Computed values

Within PBEsol, ZrMn6GaSn5 in P-6m2 (on the lattice of ZrMn6GaPb5) is found to have a mean density of states in a window of roughly ±0.4 eV centred on E_F of 0.642 states/eV per atom, a DOS spin polarization near E_F of -12.94 %, a Voigt–Reuss–Hill shear modulus of 64.78 GPa, a Hill-averaged Young's modulus of 155.8 GPa, an elastic stiffness c11 of 197.6 GPa and an elastic stiffness c12 of 48.83 GPa.
BaSbTe2F in #14 (fixed BaSbSe2F cell) was studied in r2SCAN+D3(BJ), where its mean density of states in a window of roughly ±0.4 eV centred on E_F equals 0.229 states/eV per atom.
Cr2NiCu in #123 (fixed Cr2PtCu cell) was studied in PBEsol, where its mean density of states in a window of roughly ±0.4 eV centred on E_F equals 1.201 states/eV per atom and its maximum local spin moment equals 2.148 μ_B.
Within r2SCAN-L, HfZrTiNi4As3P in Pm (+2% biaxial strain in the (001) plane) (remark: doubtful: the average over energy may be far from the value at the Fermi level itself, and can even change the other way) is found to have a mean density of states in a window of roughly ±0.4 eV centred on E_F of 0.415 states/eV per atom.
Within PBEsol, Hf4Pd7Ge6 in #229 (2.5 GPa) is found to have a mean density of states in a window of roughly ±0.4 eV centred on E_F of 0.642 states/eV per atom.
Within OFR2, FeCN2 in #187 is found to have a mean density of states in a window of roughly ±0.4 eV centred on E_F of 0.404 states/eV per atom and a maximum local spin moment of 3.324 μ_B.
HfPb in #63 was studied in MS-PBEl, where its mean density of states in a window of roughly ±0.4 eV centred on E_F equals 0.503 states/eV per atom.
Within TASK, TiTa2RhAl8 in #25 is found to have a mean density of states in a window of roughly ±0.4 eV centred on E_F of 0.395 states/eV per atom.
Within BEEF-vdW, MnPt9Au2 in #123 is found to have a mean density of states in a window of roughly ±0.4 eV centred on E_F of 0.984 states/eV per atom, a DOS spin polarization near E_F of 3.20 % and a maximum local spin moment of 3.886 μ_B.
Within rVV10, VPt2SSe5 in #156 (in the ferromagnetic phase) is found to have a mean density of states in a window of roughly ±0.4 eV centred on E_F of 0.427 states/eV per atom, a DOS spin polarization near E_F of 63.51 % and a maximum local spin moment of 1.466 μ_B.
Mn3Co4Ga in #141 was studied in PBEsol, where its mean density of states in a window of roughly ±0.4 eV centred on E_F equals 0.681 states/eV per atom, its DOS spin polarization near E_F equals 70.17 %, its maximum local spin moment equals 2.639 μ_B and its relative energy vs. P4/mmm ordering equals -3.548 meV per atom.
Ta2NbW5 in #38 was studied in HSE12s+SOC, where its mean density of states in a window of roughly ±0.4 eV centred on E_F equals 0.461 states/eV per atom.
Within PBEsol, Si3C2Ge in #21 is found to have a mean density of states in a window of roughly ±0.4 eV centred on E_F of 0.126 states/eV per atom.
CrPt12Zn3 in #123 was studied in WC, where its mean density of states in a window of roughly ±0.4 eV centred on E_F equals 0.850 states/eV per atom, its DOS spin polarization near E_F equals 15.66 % and its maximum local spin moment equals 2.697 μ_B.
Within MS1, TiV2AlC2 in #194 is found to have a mean density of states in a window of roughly ±0.4 eV centred on E_F of 0.399 states/eV per atom.
Rh4Pt6NiRu in #2 (fixed Rh4Co6NiRu cell) was studied in HSE12s, where its mean density of states in a window of roughly ±0.4 eV centred on E_F equals 0.814 states/eV per atom.
Ta2MnSe4 in #12 (magnetic moments in a 120° spiral) was studied in PBEsol, where its mean density of states in a window of roughly ±0.4 eV centred on E_F equals 0.411 states/eV per atom, its maximum local spin moment equals 3.878 μ_B and its energy relative to the solution from a ferromagnetic initial guess equals -52.25 meV per Mn atom.
Within N12, Fe2PdNi5 in #55 is found to have a mean density of states in a window of roughly ±0.4 eV centred on E_F of 0.986 states/eV per atom, a DOS spin polarization near E_F of -67.41 % and a maximum local spin moment of 2.812 μ_B.
GeSi4C2 in #160 (under biaxial strain of +1.5% in the (0001) plane, other dimensions fixed) was studied in rev-vdW-DF2, where its mean density of states in a window of roughly ±0.4 eV centred on E_F equals 0.158 states/eV per atom.
Within HSE03, Ir2Ga5 in C2/c (-3% uniaxial strain along [010]) is found to have a mean density of states in a window of roughly ±0.4 eV centred on E_F of 0.147 states/eV per atom, a strain energy E_s of 9.200 meV per atom and a σ (uniaxial, tension positive) of -6.102 GPa.
Within mBEEF, WTa3Co7Cu in #156 is found to have a mean density of states in a window of roughly ±0.4 eV centred on E_F of 0.928 states/eV per atom, a DOS spin polarization near E_F of 3.17 % and a maximum local spin moment of 1.430 μ_B.
Within r²SCAN, Pt5Ni in P4/mmm (spins alternating (001) planes) is found to have a mean density of states in a window of roughly ±0.4 eV centred on E_F of 1.192 states/eV per atom and a maximum local spin moment of 1.065 μ_B.
Within PBEsol, SrPd4O8 in R-3m (+1.5% biaxial strain in the (0001) plane) (remark: doubtful: the average over energy may be far from the value at the Fermi level itself, and can even change the other way) is found to have a mean density of states in a window of roughly ±0.4 eV centred on E_F of 0.774 states/eV per atom.
B2Al4N5As in #156 was studied in optPBE-vdW, where its mean density of states in a window of roughly ±0.4 eV centred on E_F equals 0.076 states/eV per atom.
Ti2Hf2O7 in #12 was studied in PBEsol (remark: doubtful: it relaxed to a cell whose proportions differ from the given one's by over 8%), where its mean density of states in a window of roughly ±0.4 eV centred on E_F equals 0.373 states/eV per atom, its DOS spin polarization near E_F equals 70.29 % and its maximum local spin moment equals 0.806 μ_B.
Ba5YC6 in #12 (2 GPa) was studied in PBEsol, where its mean density of states in a window of roughly ±0.4 eV centred on E_F equals 1.104 states/eV per atom.
Within PBEsol, Tl3Ga5C6 in #6 is found to have a mean density of states in a window of roughly ±0.4 eV centred on E_F of 0.153 states/eV per atom.
Within SOGGA, Ni3PdPt4Bi8 in #164 is found to have a mean density of states in a window of roughly ±0.4 eV centred on E_F of 0.552 states/eV per atom.
Ta2Sn3S6Se4 in P3m1 (at 1.5 GPa) was studied in rev-vdW-DF2, where its mean density of states in a window of roughly ±0.4 eV centred on E_F equals 0.278 states/eV per atom.
Within r²SCAN, CePt2Zn3 in #191 is found to have a mean density of states in a window of roughly ±0.4 eV centred on E_F of 0.951 states/eV per atom, a DOS spin polarization near E_F of 51.50 % and a maximum local spin moment of 0.852 μ_B.
Nb2AlW12 in #87 (+4.5% [110]/[001] shear strain) was studied in r²SCAN, where its mean density of states in a window of roughly ±0.4 eV centred on E_F equals 0.542 states/eV per atom, its strain energy E_s equals 11.79 meV per atom and its τ_shear equals 5.259 GPa.
Within r²SCAN, Rh2CoBi in #139 (uud spin arrangement) is found to have a mean density of states in a window of roughly ±0.4 eV centred on E_F of 0.449 states/eV per atom, a DOS spin polarization near E_F of -2.93 %, a maximum local spin moment of 2.113 μ_B and a relative energy vs. the run started with all spins parallel of 73.10 meV per Co atom.